First-principles data

Calculations on Sc4GaCBi (Cmcm) with r²SCAN yield a real part of the dielectric function at 633 nm of 2.7 and an Im(ε) at 633 nm of 14. Calculations on CrFeAl2 (Fm-3m) with r²SCAN yield a real part of the dielectric function at 633 nm of 6.4 and an Im(ε) at 633 nm of 12. With r²SCAN, we obtain for Sc3C2Sb (P63/mmc) a real part of the dielectric function at 633 nm of 6.7 and an Im(ε) at 633 nm of 14. With r²SCAN+rVV10, we obtain for Ni3PdTe8 (C2/m) a real part of the dielectric function at 633 nm of -5.3 and an Im(ε) at 633 nm of 18. With r²SCAN, we obtain for Sr2Au4Ga3Ge (P-4m2) a real part of the dielectric function at 633 nm of -12 and an Im(ε) at 633 nm of 17. With r²SCAN, we obtain for LaRhCuGa2 (P4/nmm) a real part of the dielectric function at 633 nm of -7.8 and an Im(ε) at 633 nm of 15. Calculations on Rh6IrZn (C2/m) with r²SCAN yield a real part of the dielectric function at 633 nm of -34 and an Im(ε) at 633 nm of 34. Calculations on La2Pd4AgGe3 (P-4m2) with r²SCAN yield a real part of the dielectric function at 633 nm of -1.5 and an Im(ε) at 633 nm of 13. Calculations on Pt3IrTe8 (C2/m) with r²SCAN+rVV10 yield a real part of the dielectric function at 633 nm of 0.82 and an Im(ε) at 633 nm of 25. Calculations on V2W3Mo3 (Immm) with r²SCAN yield a real part of the dielectric function at 633 nm of -2.8 and an Im(ε) at 633 nm of 26. Calculations on Eu3TaAs3O (Pnma) with r²SCAN+rVV10 yield a real part of the dielectric function at 633 nm of 8.6 and an Im(ε) at 633 nm of 5.8. With r²SCAN, we obtain for HfPtZn2 (Cmcm) a real part of the dielectric function at 633 nm of -6.1 and an Im(ε) at 633 nm of 22. With r²SCAN, we obtain for Ca3Mg4Sn4 (Immm) a real part of the dielectric function at 633 nm of 26 and an Im(ε) at 633 nm of 27. With r²SCAN+rVV10, we obtain for Sn2SbTe4 (Cmmm) a real part of the dielectric function at 633 nm of 11 and an Im(ε) at 633 nm of 36. With r²SCAN, we obtain for NbVW6 (P4/mmm) a real part of the dielectric function at 633 nm of -2.3 and an Im(ε) at 633 nm of 24. With r²SCAN, we obtain for La2YRh4Ge3 (P-4m2) a real part of the dielectric function at 633 nm of 10 and an Im(ε) at 633 nm of 18.